Relaxed structures from a DFT study of these cases:
- a 2-atom Nb cluster on bare TaC(100)
- a single Nb adatom on bare TaC(100)
- a 3-atom Nb cluster on bare TaC(100)
- a 4-atom Nb cluster on bare TaC(100)
- a 5-atom Nb cluster on bare TaC(100)
- a 6-atom Nb cluster on bare TaC(100)

They can include metastable forms and reference structures, such as a clean host or a free molecule. Learned potentials proposed many of the starting structures, and made any amorphous part.

A slab (C52NbTa52), relaxed in r2SCAN+rVV10 with the first 52 atoms held:
105
Lattice="11.3545 0 0 0 11.3545 0 0 0 25.2" pbc="T T F"
C 0 0 2
Ta 2.184 0.437 2
C 4.367 0.873 2
Ta 6.551 1.31 2
C 8.734 1.747 2
Ta 10.918 2.184 2
C 1.747 2.62 2
Ta 3.93 3.057 2
C 6.114 3.494 2
Ta 8.298 3.93 2
C 10.481 4.367 2
Ta 1.31 4.804 2
C 3.494 5.24 2
Ta 5.677 5.677 2
C 7.861 6.114 2
Ta 10.044 6.551 2
C 0.873 6.987 2
Ta 3.057 7.424 2
C 5.24 7.861 2
Ta 7.424 8.298 2
C 9.608 8.734 2
Ta 0.437 9.171 2
C 2.62 9.608 2
Ta 4.804 10.044 2
C 6.987 10.481 2
Ta 9.171 10.918 2
Ta 0 0 4.227
C 2.184 0.437 4.227
Ta 4.367 0.873 4.227
C 6.551 1.31 4.227
Ta 8.734 1.747 4.227
C 10.918 2.184 4.227
Ta 1.747 2.62 4.227
C 3.93 3.057 4.227
Ta 6.114 3.494 4.227
C 8.298 3.93 4.227
Ta 10.481 4.367 4.227
C 1.31 4.804 4.227
Ta 3.494 5.24 4.227
C 5.677 5.677 4.227
Ta 7.861 6.114 4.227
C 10.044 6.551 4.227
Ta 0.873 6.987 4.227
C 3.057 7.424 4.227
Ta 5.24 7.861 4.227
C 7.424 8.298 4.227
Ta 9.608 8.734 4.227
C 0.437 9.171 4.227
Ta 2.62 9.608 4.227
C 4.804 10.044 4.227
Ta 6.987 10.481 4.227
C 9.171 10.918 4.227
Ta 2.155 0.455 6.425
Ta 6.558 1.314 6.391
Ta 3.923 3.053 6.391
Ta 8.326 3.912 6.425
Ta 1.292 4.775 6.425
Ta 5.678 5.682 6.395
Ta 10.048 6.543 6.391
Ta 3.062 7.423 6.395
Ta 7.419 8.298 6.395
Ta 0.433 9.178 6.391
Ta 4.803 10.039 6.395
Ta 9.19 10.946 6.425
C 4.363 0.871 6.477
C 8.729 1.746 6.483
Ta 10.918 2.184 6.548
C 1.752 2.621 6.483
C 6.118 3.496 6.477
C 10.48 4.372 6.483
C 3.492 5.238 6.477
C 7.864 6.112 6.477
C 0.876 6.983 6.477
C 5.24 7.861 6.47
C 9.605 8.738 6.477
C 2.617 9.609 6.477
C 6.989 10.484 6.477
C 0.001 11.349 6.483
Ta 4.376 0.861 8.543
Ta 6.105 3.506 8.543
Ta 3.497 5.255 8.546
Ta 7.846 6.117 8.546
Ta 0.886 6.996 8.543
Ta 5.24 7.861 8.543
Ta 9.595 8.725 8.543
Ta 2.635 9.604 8.546
Ta 6.984 10.466 8.546
Ta 8.676 1.734 8.625
C 10.918 2.183 8.633
Ta 1.805 2.633 8.625
Ta 10.469 4.425 8.625
Ta 0.012 11.296 8.625
C 2.2 0.422 8.723
C 6.546 1.31 8.738
C 3.935 3.057 8.738
C 8.281 3.945 8.723
C 1.325 4.82 8.723
C 5.681 5.678 8.723
C 10.044 6.555 8.738
C 3.058 7.42 8.723
C 7.423 8.301 8.723
C 0.437 9.166 8.738
C 4.8 10.043 8.723
C 9.156 10.902 8.723
Nb 10.918 2.184 10.57

A slab (C52NbTa52), relaxed in r2SCAN+rVV10 with the first 52 atoms held:
105
Lattice="11.3545 0 0 0 11.3545 0 0 0 25.2" pbc="T T F"
C 0 0 2
Ta 2.184 0.437 2
C 4.367 0.873 2
Ta 6.551 1.31 2
C 8.734 1.747 2
Ta 10.918 2.184 2
C 1.747 2.62 2
Ta 3.93 3.057 2
C 6.114 3.494 2
Ta 8.298 3.93 2
C 10.481 4.367 2
Ta 1.31 4.804 2
C 3.494 5.24 2
Ta 5.677 5.677 2
C 7.861 6.114 2
Ta 10.044 6.551 2
C 0.873 6.987 2
Ta 3.057 7.424 2
C 5.24 7.861 2
Ta 7.424 8.298 2
C 9.608 8.734 2
Ta 0.437 9.171 2
C 2.62 9.608 2
Ta 4.804 10.044 2
C 6.987 10.481 2
Ta 9.171 10.918 2
Ta 0 0 4.227
C 2.184 0.437 4.227
Ta 4.367 0.873 4.227
C 6.551 1.31 4.227
Ta 8.734 1.747 4.227
C 10.918 2.184 4.227
Ta 1.747 2.62 4.227
C 3.93 3.057 4.227
Ta 6.114 3.494 4.227
C 8.298 3.93 4.227
Ta 10.481 4.367 4.227
C 1.31 4.804 4.227
Ta 3.494 5.24 4.227
C 5.677 5.677 4.227
Ta 7.861 6.114 4.227
C 10.044 6.551 4.227
Ta 0.873 6.987 4.227
C 3.057 7.424 4.227
Ta 5.24 7.861 4.227
C 7.424 8.298 4.227
Ta 9.608 8.734 4.227
C 0.437 9.171 4.227
Ta 2.62 9.608 4.227
C 4.804 10.044 4.227
Ta 6.987 10.481 4.227
C 9.171 10.918 4.227
C 4.377 0.865 6.432
Ta 6.546 1.316 6.391
Ta 10.922 2.178 6.391
C 1.737 2.629 6.432
Ta 8.274 3.931 6.398
Ta 1.318 4.813 6.392
Ta 5.665 5.656 6.41
Ta 10.038 6.564 6.394
Ta 3.057 7.424 6.4
Ta 7.43 8.284 6.394
Ta 0.449 9.192 6.41
Ta 4.796 10.036 6.392
Ta 9.194 10.918 6.398
C 0.011 0.011 6.498
C 8.734 1.747 6.47
C 6.103 3.483 6.498
C 10.469 4.375 6.468
C 3.488 5.236 6.498
C 7.854 6.108 6.472
C 0.871 7.001 6.475
C 5.242 7.847 6.475
C 9.615 8.74 6.472
C 2.626 9.613 6.498
C 6.999 10.473 6.468
Ta 2.211 0.477 6.564
Ta 3.903 3.017 6.564
Ta 8.734 1.747 8.539
Ta 10.422 4.401 8.533
Ta 7.847 6.122 8.545
Ta 0.855 6.995 8.544
Ta 5.259 7.854 8.544
Ta 9.621 8.726 8.545
Ta 7.047 10.447 8.533
Ta 4.518 0.762 8.574
Ta 1.596 2.731 8.574
Ta 6.145 3.496 8.578
Ta 3.489 5.286 8.578
Ta 2.625 9.563 8.578
Ta 11.323 11.352 8.579
C 6.595 1.284 8.708
C 10.873 2.21 8.708
C 8.279 3.927 8.732
C 1.268 4.853 8.71
C 5.667 5.654 8.74
C 10.035 6.564 8.722
C 3.057 7.424 8.739
C 7.433 8.284 8.722
C 0.447 9.195 8.74
C 4.846 9.995 8.709
C 9.189 10.922 8.732
C 2.236 0.515 8.879
C 3.878 2.979 8.879
Nb 3.057 1.747 10.452

A slab (C52NbTa52), relaxed in RPBE with the first 52 atoms held:
105
Lattice="11.3545 0 0 0 11.3545 0 0 0 25.2" pbc="T T F"
C 0 0 2
Ta 2.184 0.437 2
C 4.367 0.873 2
Ta 6.551 1.31 2
C 8.734 1.747 2
Ta 10.918 2.184 2
C 1.747 2.62 2
Ta 3.93 3.057 2
C 6.114 3.494 2
Ta 8.298 3.93 2
C 10.481 4.367 2
Ta 1.31 4.804 2
C 3.494 5.24 2
Ta 5.677 5.677 2
C 7.861 6.114 2
Ta 10.044 6.551 2
C 0.873 6.987 2
Ta 3.057 7.424 2
C 5.24 7.861 2
Ta 7.424 8.298 2
C 9.608 8.734 2
Ta 0.437 9.171 2
C 2.62 9.608 2
Ta 4.804 10.044 2
C 6.987 10.481 2
Ta 9.171 10.918 2
Ta 0 0 4.227
C 2.184 0.437 4.227
Ta 4.367 0.873 4.227
C 6.551 1.31 4.227
Ta 8.734 1.747 4.227
C 10.918 2.184 4.227
Ta 1.747 2.62 4.227
C 3.93 3.057 4.227
Ta 6.114 3.494 4.227
C 8.298 3.93 4.227
Ta 10.481 4.367 4.227
C 1.31 4.804 4.227
Ta 3.494 5.24 4.227
C 5.677 5.677 4.227
Ta 7.861 6.114 4.227
C 10.044 6.551 4.227
Ta 0.873 6.987 4.227
C 3.057 7.424 4.227
Ta 5.24 7.861 4.227
C 7.424 8.298 4.227
Ta 9.608 8.734 4.227
C 0.437 9.171 4.227
Ta 2.62 9.608 4.227
C 4.804 10.044 4.227
Ta 6.987 10.481 4.227
C 9.171 10.918 4.227
Ta 6.558 1.313 6.425
Ta 3.923 3.054 6.425
Ta 5.679 5.682 6.429
Ta 10.048 6.543 6.425
Ta 3.061 7.423 6.429
Ta 7.42 8.299 6.429
Ta 0.433 9.178 6.425
Ta 4.802 10.04 6.429
Ta 2.158 0.453 6.461
C 4.364 0.872 6.504
C 8.729 1.746 6.512
C 1.752 2.621 6.512
C 6.117 3.495 6.504
Ta 8.323 3.914 6.461
C 10.48 4.372 6.512
Ta 1.294 4.778 6.461
C 3.493 5.238 6.505
C 7.863 6.113 6.505
C 0.875 6.984 6.504
C 5.24 7.861 6.496
C 9.606 8.737 6.504
C 2.618 9.608 6.505
C 6.988 10.483 6.505
Ta 9.187 10.944 6.461
C 0 11.35 6.512
Ta 10.918 2.184 6.579
Ta 4.375 0.861 8.6
Ta 6.106 3.506 8.6
Ta 3.498 5.255 8.602
Ta 7.847 6.119 8.602
Ta 0.886 6.995 8.6
Ta 5.24 7.861 8.599
Ta 9.595 8.726 8.6
Ta 2.634 9.603 8.602
Ta 6.983 10.467 8.602
Ta 8.674 1.735 8.686
C 10.918 2.184 8.686
Ta 1.807 2.632 8.686
Ta 10.469 4.427 8.686
Ta 0.012 11.295 8.686
C 2.199 0.422 8.795
C 6.544 1.31 8.808
C 3.937 3.057 8.808
C 8.282 3.945 8.795
C 1.325 4.82 8.795
C 5.681 5.679 8.794
C 10.044 6.558 8.808
C 3.058 7.42 8.794
C 7.423 8.302 8.794
C 0.437 9.164 8.808
C 4.8 10.043 8.794
C 9.156 10.902 8.795
Nb 10.918 2.184 10.631

A slab (C52NbTa52), relaxed in PBEsol with the first 52 atoms held:
105
Lattice="11.3545 0 0 0 11.3545 0 0 0 25.2" pbc="T T F"
C 0 0 2
Ta 2.184 0.437 2
C 4.367 0.873 2
Ta 6.551 1.31 2
C 8.734 1.747 2
Ta 10.918 2.184 2
C 1.747 2.62 2
Ta 3.93 3.057 2
C 6.114 3.494 2
Ta 8.298 3.93 2
C 10.481 4.367 2
Ta 1.31 4.804 2
C 3.494 5.24 2
Ta 5.677 5.677 2
C 7.861 6.114 2
Ta 10.044 6.551 2
C 0.873 6.987 2
Ta 3.057 7.424 2
C 5.24 7.861 2
Ta 7.424 8.298 2
C 9.608 8.734 2
Ta 0.437 9.171 2
C 2.62 9.608 2
Ta 4.804 10.044 2
C 6.987 10.481 2
Ta 9.171 10.918 2
Ta 0 0 4.227
C 2.184 0.437 4.227
Ta 4.367 0.873 4.227
C 6.551 1.31 4.227
Ta 8.734 1.747 4.227
C 10.918 2.184 4.227
Ta 1.747 2.62 4.227
C 3.93 3.057 4.227
Ta 6.114 3.494 4.227
C 8.298 3.93 4.227
Ta 10.481 4.367 4.227
C 1.31 4.804 4.227
Ta 3.494 5.24 4.227
C 5.677 5.677 4.227
Ta 7.861 6.114 4.227
C 10.044 6.551 4.227
Ta 0.873 6.987 4.227
C 3.057 7.424 4.227
Ta 5.24 7.861 4.227
C 7.424 8.298 4.227
Ta 9.608 8.734 4.227
C 0.437 9.171 4.227
Ta 2.62 9.608 4.227
C 4.804 10.044 4.227
Ta 6.987 10.481 4.227
C 9.171 10.918 4.227
Ta 2.158 0.453 6.415
Ta 6.558 1.314 6.387
Ta 3.923 3.053 6.387
Ta 8.323 3.914 6.415
Ta 1.294 4.778 6.415
Ta 5.678 5.682 6.388
Ta 10.048 6.543 6.387
Ta 3.062 7.424 6.388
Ta 7.419 8.298 6.388
Ta 0.433 9.178 6.387
Ta 4.803 10.039 6.388
Ta 9.187 10.944 6.415
C 4.363 0.871 6.46
C 8.728 1.746 6.464
Ta 10.918 2.183 6.503
C 1.753 2.621 6.464
C 6.118 3.496 6.46
C 10.48 4.373 6.464
C 3.492 5.238 6.46
C 7.863 6.112 6.46
C 0.876 6.983 6.46
C 5.24 7.861 6.454
C 9.605 8.739 6.46
C 2.618 9.609 6.46
C 6.989 10.483 6.46
C 0.001 11.348 6.464
Ta 4.375 0.861 8.522
Ta 6.106 3.506 8.522
Ta 3.497 5.254 8.524
Ta 7.847 6.117 8.524
Ta 0.885 6.995 8.522
Ta 5.24 7.861 8.521
Ta 9.596 8.726 8.522
Ta 2.634 9.605 8.524
Ta 6.984 10.468 8.524
Ta 8.678 1.735 8.597
C 10.918 2.183 8.589
Ta 1.803 2.632 8.597
Ta 10.469 4.423 8.597
Ta 0.012 11.298 8.597
C 2.199 0.422 8.701
C 6.546 1.311 8.713
C 3.935 3.056 8.713
C 8.282 3.945 8.701
C 1.325 4.82 8.701
C 5.681 5.679 8.7
C 10.045 6.555 8.713
C 3.058 7.42 8.7
C 7.423 8.301 8.7
C 0.436 9.167 8.713
C 4.8 10.043 8.7
C 9.156 10.902 8.701
Nb 10.918 2.183 10.505

A slab (C52Nb2Ta52, net moment 0.3 μB), relaxed in r2SCAN+rVV10 with the first 52 atoms held:
106
Lattice="11.3545 0 0 0 11.3545 0 0 0 25.2" pbc="T T F"
C 0 0 2
Ta 2.184 0.437 2
C 4.367 0.873 2
Ta 6.551 1.31 2
C 8.734 1.747 2
Ta 10.918 2.184 2
C 1.747 2.62 2
Ta 3.93 3.057 2
C 6.114 3.494 2
Ta 8.298 3.93 2
C 10.481 4.367 2
Ta 1.31 4.804 2
C 3.494 5.24 2
Ta 5.677 5.677 2
C 7.861 6.114 2
Ta 10.044 6.551 2
C 0.873 6.987 2
Ta 3.057 7.424 2
C 5.24 7.861 2
Ta 7.424 8.298 2
C 9.608 8.734 2
Ta 0.437 9.171 2
C 2.62 9.608 2
Ta 4.804 10.044 2
C 6.987 10.481 2
Ta 9.171 10.918 2
Ta 0 0 4.227
C 2.184 0.437 4.227
Ta 4.367 0.873 4.227
C 6.551 1.31 4.227
Ta 8.734 1.747 4.227
C 10.918 2.184 4.227
Ta 1.747 2.62 4.227
C 3.93 3.057 4.227
Ta 6.114 3.494 4.227
C 8.298 3.93 4.227
Ta 10.481 4.367 4.227
C 1.31 4.804 4.227
Ta 3.494 5.24 4.227
C 5.677 5.677 4.227
Ta 7.861 6.114 4.227
C 10.044 6.551 4.227
Ta 0.873 6.987 4.227
C 3.057 7.424 4.227
Ta 5.24 7.861 4.227
C 7.424 8.298 4.227
Ta 9.608 8.734 4.227
C 0.437 9.171 4.227
Ta 2.62 9.608 4.227
C 4.804 10.044 4.227
Ta 6.987 10.481 4.227
C 9.171 10.918 4.227
Ta 6.543 1.292 6.406
Ta 10.939 2.173 6.407
Ta 3.921 3.041 6.407
Ta 8.306 3.933 6.391
Ta 1.311 4.79 6.395
Ta 5.676 5.691 6.395
Ta 10.036 6.549 6.391
Ta 3.067 7.44 6.407
Ta 7.403 8.308 6.406
Ta 0.445 9.189 6.406
Ta 9.171 10.918 6.396
Ta 2.206 0.424 6.541
C 4.372 0.879 6.456
C 8.741 1.747 6.473
C 1.752 2.619 6.496
C 6.117 3.495 6.466
C 10.485 4.363 6.472
C 3.494 5.24 6.472
C 7.857 6.118 6.472
C 0.87 6.986 6.466
C 5.236 7.862 6.496
C 9.601 8.734 6.473
C 2.615 9.602 6.456
Ta 4.782 10.058 6.541
C 6.987 10.483 6.494
C 0.001 11.352 6.494
Ta 8.73 1.769 8.542
Ta 6.132 3.528 8.536
Ta 10.471 4.363 8.543
Ta 3.494 5.24 8.541
Ta 7.871 6.118 8.543
Ta 0.855 6.953 8.536
Ta 9.612 8.713 8.542
Ta 4.442 0.975 8.626
Ta 1.731 2.666 8.597
Ta 5.256 7.815 8.597
Ta 2.545 9.506 8.626
Ta 7.043 10.484 8.593
Ta 11.299 11.352 8.594
C 2.2 0.428 8.682
C 6.575 1.332 8.73
C 10.923 2.186 8.735
C 3.949 3.079 8.73
C 8.307 3.933 8.718
C 1.31 4.801 8.73
C 5.678 5.681 8.73
C 10.035 6.548 8.718
C 3.038 7.402 8.729
C 7.419 8.295 8.735
C 0.412 9.149 8.73
C 4.787 10.053 8.682
C 9.171 10.918 8.744
Nb 2.532 0.215 10.702
Nb 4.455 10.267 10.702

A slab (C52Nb2Ta52), relaxed in RPBE with the first 52 atoms held:
106
Lattice="11.3545 0 0 0 11.3545 0 0 0 25.2" pbc="T T F"
C 0 0 2
Ta 2.184 0.437 2
C 4.367 0.873 2
Ta 6.551 1.31 2
C 8.734 1.747 2
Ta 10.918 2.184 2
C 1.747 2.62 2
Ta 3.93 3.057 2
C 6.114 3.494 2
Ta 8.298 3.93 2
C 10.481 4.367 2
Ta 1.31 4.804 2
C 3.494 5.24 2
Ta 5.677 5.677 2
C 7.861 6.114 2
Ta 10.044 6.551 2
C 0.873 6.987 2
Ta 3.057 7.424 2
C 5.24 7.861 2
Ta 7.424 8.298 2
C 9.608 8.734 2
Ta 0.437 9.171 2
C 2.62 9.608 2
Ta 4.804 10.044 2
C 6.987 10.481 2
Ta 9.171 10.918 2
Ta 0 0 4.227
C 2.184 0.437 4.227
Ta 4.367 0.873 4.227
C 6.551 1.31 4.227
Ta 8.734 1.747 4.227
C 10.918 2.184 4.227
Ta 1.747 2.62 4.227
C 3.93 3.057 4.227
Ta 6.114 3.494 4.227
C 8.298 3.93 4.227
Ta 10.481 4.367 4.227
C 1.31 4.804 4.227
Ta 3.494 5.24 4.227
C 5.677 5.677 4.227
Ta 7.861 6.114 4.227
C 10.044 6.551 4.227
Ta 0.873 6.987 4.227
C 3.057 7.424 4.227
Ta 5.24 7.861 4.227
C 7.424 8.298 4.227
Ta 9.608 8.734 4.227
C 0.437 9.171 4.227
Ta 2.62 9.608 4.227
C 4.804 10.044 4.227
Ta 6.987 10.481 4.227
C 9.171 10.918 4.227
Ta 6.544 1.296 6.439
Ta 10.936 2.175 6.441
Ta 3.923 3.043 6.44
Ta 8.305 3.932 6.425
Ta 1.311 4.793 6.43
Ta 5.677 5.688 6.43
Ta 10.037 6.549 6.425
Ta 3.064 7.438 6.44
Ta 7.406 8.306 6.441
Ta 0.444 9.185 6.439
Ta 9.171 10.918 6.433
C 4.372 0.878 6.49
C 8.74 1.747 6.499
C 1.751 2.619 6.524
C 6.117 3.495 6.493
C 10.484 4.364 6.499
C 3.494 5.24 6.498
C 7.858 6.117 6.499
C 0.87 6.986 6.493
C 5.236 7.862 6.524
C 9.602 8.734 6.499
C 2.615 9.602 6.49
C 6.986 10.483 6.521
C 0.001 11.352 6.521
Ta 2.203 0.425 6.571
Ta 4.784 10.056 6.571
Ta 8.733 1.766 8.598
Ta 6.132 3.523 8.592
Ta 10.472 4.364 8.6
Ta 3.494 5.24 8.595
Ta 7.87 6.117 8.6
Ta 0.856 6.958 8.592
Ta 9.609 8.715 8.598
Ta 7.042 10.484 8.648
Ta 11.3 11.352 8.648
C 2.201 0.428 8.749
Ta 4.438 0.968 8.687
Ta 1.733 2.668 8.653
Ta 5.254 7.813 8.653
Ta 2.55 9.513 8.687
C 4.786 10.053 8.749
C 6.576 1.33 8.802
C 10.924 2.186 8.811
C 3.947 3.079 8.802
C 8.307 3.933 8.789
C 1.309 4.803 8.8
C 5.678 5.678 8.8
C 10.035 6.548 8.79
C 3.04 7.402 8.801
C 7.418 8.295 8.811
C 0.411 9.151 8.802
C 9.171 10.918 8.814
Nb 2.526 0.219 10.793
Nb 4.461 10.262 10.793

A slab (C52Nb2Ta52), relaxed in PBEsol with the first 52 atoms held:
106
Lattice="11.3545 0 0 0 11.3545 0 0 0 25.2" pbc="T T F"
C 0 0 2
Ta 2.184 0.437 2
C 4.367 0.873 2
Ta 6.551 1.31 2
C 8.734 1.747 2
Ta 10.918 2.184 2
C 1.747 2.62 2
Ta 3.93 3.057 2
C 6.114 3.494 2
Ta 8.298 3.93 2
C 10.481 4.367 2
Ta 1.31 4.804 2
C 3.494 5.24 2
Ta 5.677 5.677 2
C 7.861 6.114 2
Ta 10.044 6.551 2
C 0.873 6.987 2
Ta 3.057 7.424 2
C 5.24 7.861 2
Ta 7.424 8.298 2
C 9.608 8.734 2
Ta 0.437 9.171 2
C 2.62 9.608 2
Ta 4.804 10.044 2
C 6.987 10.481 2
Ta 9.171 10.918 2
Ta 0 0 4.227
C 2.184 0.437 4.227
Ta 4.367 0.873 4.227
C 6.551 1.31 4.227
Ta 8.734 1.747 4.227
C 10.918 2.184 4.227
Ta 1.747 2.62 4.227
C 3.93 3.057 4.227
Ta 6.114 3.494 4.227
C 8.298 3.93 4.227
Ta 10.481 4.367 4.227
C 1.31 4.804 4.227
Ta 3.494 5.24 4.227
C 5.677 5.677 4.227
Ta 7.861 6.114 4.227
C 10.044 6.551 4.227
Ta 0.873 6.987 4.227
C 3.057 7.424 4.227
Ta 5.24 7.861 4.227
C 7.424 8.298 4.227
Ta 9.608 8.734 4.227
C 0.437 9.171 4.227
Ta 2.62 9.608 4.227
C 4.804 10.044 4.227
Ta 6.987 10.481 4.227
C 9.171 10.918 4.227
C 4.374 0.881 6.443
Ta 6.545 1.295 6.397
Ta 10.936 2.174 6.399
Ta 3.923 3.044 6.399
Ta 8.305 3.932 6.385
Ta 1.311 4.792 6.388
Ta 5.676 5.69 6.388
Ta 10.037 6.549 6.385
Ta 3.065 7.437 6.399
Ta 7.405 8.307 6.399
Ta 0.442 9.186 6.397
C 2.614 9.6 6.443
Ta 9.171 10.918 6.39
Ta 2.205 0.424 6.506
C 8.741 1.747 6.457
C 1.751 2.62 6.477
C 6.117 3.495 6.451
C 10.485 4.363 6.456
C 3.494 5.24 6.456
C 7.857 6.118 6.456
C 0.87 6.986 6.451
C 5.236 7.861 6.477
C 9.601 8.734 6.457
Ta 4.782 10.057 6.506
C 6.987 10.484 6.475
C 0.001 11.352 6.475
Ta 8.732 1.767 8.522
Ta 6.131 3.524 8.517
Ta 10.472 4.364 8.522
Ta 3.494 5.24 8.52
Ta 7.87 6.118 8.522
Ta 0.856 6.957 8.517
Ta 9.61 8.714 8.522
Ta 4.441 0.973 8.595
Ta 1.734 2.666 8.568
Ta 5.254 7.815 8.568
Ta 2.546 9.508 8.595
Ta 7.041 10.485 8.565
Ta 11.3 11.35 8.565
C 2.204 0.426 8.653
C 6.576 1.33 8.711
C 10.926 2.185 8.716
C 3.947 3.078 8.711
C 8.307 3.933 8.696
C 1.31 4.801 8.706
C 5.678 5.68 8.706
C 10.035 6.548 8.696
C 3.04 7.403 8.711
C 7.416 8.296 8.716
C 0.412 9.151 8.711
C 4.784 10.055 8.653
C 9.171 10.918 8.719
Nb 2.534 0.214 10.651
Nb 4.453 10.267 10.651

A slab (C52Nb3Ta52, net moment 1.5 μB), relaxed in r2SCAN+rVV10 with the first 52 atoms held:
107
Lattice="11.3545 0 0 0 11.3545 0 0 0 25.2" pbc="T T F"
C 0 0 2
Ta 2.184 0.437 2
C 4.367 0.873 2
Ta 6.551 1.31 2
C 8.734 1.747 2
Ta 10.918 2.184 2
C 1.747 2.62 2
Ta 3.93 3.057 2
C 6.114 3.494 2
Ta 8.298 3.93 2
C 10.481 4.367 2
Ta 1.31 4.804 2
C 3.494 5.24 2
Ta 5.677 5.677 2
C 7.861 6.114 2
Ta 10.044 6.551 2
C 0.873 6.987 2
Ta 3.057 7.424 2
C 5.24 7.861 2
Ta 7.424 8.298 2
C 9.608 8.734 2
Ta 0.437 9.171 2
C 2.62 9.608 2
Ta 4.804 10.044 2
C 6.987 10.481 2
Ta 9.171 10.918 2
Ta 0 0 4.227
C 2.184 0.437 4.227
Ta 4.367 0.873 4.227
C 6.551 1.31 4.227
Ta 8.734 1.747 4.227
C 10.918 2.184 4.227
Ta 1.747 2.62 4.227
C 3.93 3.057 4.227
Ta 6.114 3.494 4.227
C 8.298 3.93 4.227
Ta 10.481 4.367 4.227
C 1.31 4.804 4.227
Ta 3.494 5.24 4.227
C 5.677 5.677 4.227
Ta 7.861 6.114 4.227
C 10.044 6.551 4.227
Ta 0.873 6.987 4.227
C 3.057 7.424 4.227
Ta 5.24 7.861 4.227
C 7.424 8.298 4.227
Ta 9.608 8.734 4.227
C 0.437 9.171 4.227
Ta 2.62 9.608 4.227
C 4.804 10.044 4.227
Ta 6.987 10.481 4.227
C 9.171 10.918 4.227
Ta 2.202 0.443 6.409
C 4.364 0.874 6.426
Ta 10.922 2.186 6.391
Ta 8.283 3.913 6.401
Ta 1.321 4.799 6.4
Ta 5.675 5.667 6.4
Ta 10.05 6.544 6.395
Ta 3.057 7.432 6.396
Ta 7.416 8.312 6.398
Ta 0.441 9.172 6.388
Ta 9.143 10.921 6.397
C 11.352 -0.001 6.472
Ta 6.527 1.303 6.509
C 8.735 1.745 6.485
C 1.746 2.623 6.484
Ta 3.954 3.049 6.537
C 6.119 3.496 6.483
C 10.484 4.364 6.469
C 3.495 5.249 6.496
C 7.863 6.112 6.469
C 0.875 6.987 6.469
C 5.242 7.856 6.494
C 9.605 8.733 6.47
C 2.615 9.607 6.484
Ta 4.817 10.062 6.536
C 6.987 10.477 6.485
Ta 10.484 4.385 8.539
Ta 7.888 6.13 8.539
Ta 0.863 6.98 8.542
Ta 9.627 8.727 8.539
Ta 0.01 11.345 8.54
Ta 4.269 0.86 8.61
C 6.576 1.312 8.631
Ta 8.807 1.756 8.569
Ta 1.692 2.631 8.589
Ta 3.461 5.287 8.578
Ta 5.251 7.807 8.572
Ta 2.573 9.574 8.588
C 2.132 0.429 8.698
C 10.921 2.184 8.737
C 3.935 3.066 8.721
Ta 6.154 3.578 8.659
C 8.313 3.94 8.725
C 1.31 4.815 8.736
C 5.687 5.691 8.744
C 10.049 6.547 8.717
C 3.057 7.422 8.745
C 7.435 8.283 8.733
C 0.431 9.167 8.725
C 4.8 10.042 8.72
Ta 7.043 10.416 8.665
C 9.177 10.904 8.72
Nb 6.348 1.266 10.67
Nb 4.2 2.576 10.734
Nb 4.832 10.609 10.732

A slab (C52Nb3Ta52, net moment 1.8 μB), relaxed in r2SCAN+rVV10 with the first 52 atoms held:
107
Lattice="11.3545 0 0 0 11.3545 0 0 0 25.2" pbc="T T F"
C 0 0 2
Ta 2.184 0.437 2
C 4.367 0.873 2
Ta 6.551 1.31 2
C 8.734 1.747 2
Ta 10.918 2.184 2
C 1.747 2.62 2
Ta 3.93 3.057 2
C 6.114 3.494 2
Ta 8.298 3.93 2
C 10.481 4.367 2
Ta 1.31 4.804 2
C 3.494 5.24 2
Ta 5.677 5.677 2
C 7.861 6.114 2
Ta 10.044 6.551 2
C 0.873 6.987 2
Ta 3.057 7.424 2
C 5.24 7.861 2
Ta 7.424 8.298 2
C 9.608 8.734 2
Ta 0.437 9.171 2
C 2.62 9.608 2
Ta 4.804 10.044 2
C 6.987 10.481 2
Ta 9.171 10.918 2
Ta 0 0 4.227
C 2.184 0.437 4.227
Ta 4.367 0.873 4.227
C 6.551 1.31 4.227
Ta 8.734 1.747 4.227
C 10.918 2.184 4.227
Ta 1.747 2.62 4.227
C 3.93 3.057 4.227
Ta 6.114 3.494 4.227
C 8.298 3.93 4.227
Ta 10.481 4.367 4.227
C 1.31 4.804 4.227
Ta 3.494 5.24 4.227
C 5.677 5.677 4.227
Ta 7.861 6.114 4.227
C 10.044 6.551 4.227
Ta 0.873 6.987 4.227
C 3.057 7.424 4.227
Ta 5.24 7.861 4.227
C 7.424 8.298 4.227
Ta 9.608 8.734 4.227
C 0.437 9.171 4.227
Ta 2.62 9.608 4.227
C 4.804 10.044 4.227
Ta 6.987 10.481 4.227
C 9.171 10.918 4.227
Ta 4.794 10.066 6.344
C 4.362 0.883 6.381
Ta 10.921 2.187 6.394
Ta 8.293 3.923 6.396
Ta 1.318 4.796 6.396
Ta 5.673 5.655 6.396
Ta 10.051 6.547 6.389
Ta 3.066 7.439 6.407
Ta 7.41 8.315 6.409
Ta 0.441 9.179 6.396
Ta 9.163 10.925 6.398
C 11.346 0.004 6.493
Ta 2.205 0.431 6.501
Ta 6.529 1.294 6.501
C 8.732 1.749 6.495
C 1.741 2.621 6.485
Ta 3.931 3.062 6.456
C 6.121 3.494 6.48
C 10.484 4.369 6.469
C 3.492 5.244 6.49
C 7.865 6.115 6.473
C 0.877 6.991 6.474
C 5.241 7.859 6.482
C 9.609 8.733 6.472
C 2.618 9.603 6.501
C 6.982 10.475 6.501
Ta 4.348 0.95 8.523
Ta 10.479 4.385 8.542
Ta 7.891 6.123 8.54
Ta 0.871 6.968 8.543
Ta 9.614 8.713 8.541
Ta 11.295 0 8.565
Ta 8.772 1.783 8.572
Ta 1.681 2.65 8.624
C 3.93 3.067 8.64
Ta 6.16 3.545 8.62
Ta 3.46 5.272 8.578
Ta 5.277 7.728 8.557
Ta 2.53 9.549 8.623
Ta 7.088 10.464 8.624
C 2.171 0.428 8.703
C 6.558 1.307 8.699
C 10.909 2.182 8.746
C 8.308 3.939 8.736
C 1.299 4.814 8.74
C 5.684 5.697 8.725
C 10.049 6.556 8.715
C 0.452 9.165 8.715
C 9.152 10.9 8.734
C 3.09 7.459 8.779
C 7.385 8.31 8.763
C 4.659 10.831 10.217
Nb 2.898 0.382 10.701
Nb 5.926 0.998 10.699
Nb 3.99 2.793 10.715
